Calculated properties

At the DD-PBE0 on HSE06 geometries level, the Ge-N pair (GeIn–NO) in bixbyite In2O3 (Ia-3, cubic) (charge +1, spin 1/2, on the In site with 6 O at a mean 2.18 Å, about C1 symmetry, nucleus: In with 5 O at 2.13 to 2.32 Å and 1 N at 2.25 Å, 2.25 Å from the atom with the most spin) (remark: this charge is never the stable one; the isotropic part lacks core polarization) shows an isotropic hyperfine coupling constant a_iso for ¹¹⁵In of -145 MHz and an anisotropic ¹¹⁵In hyperfine interaction constant b (A∥ = a + 2b) of -3.35 MHz.
According to r2SCAN on HSE06 geometries, a Cr atom occupying a Ga lattice site (CrGa) in InGaZnO4 (P2/m, monoclinic) (Ga and Zn ordered in rows, charge 0, spin 3/2, about Cs symmetry, nucleus: In with 6 O at 2.15 to 2.21 Å, 3.63 Å from the atom with the most spin, mean of 2 alike) (remark: the isotropic part lacks core polarization) has an isotropic hyperfine coupling constant a_iso for ¹¹⁵In of 23.1 MHz and an anisotropic ¹¹⁵In hyperfine interaction constant b (A∥ = a + 2b) of 0.90 MHz.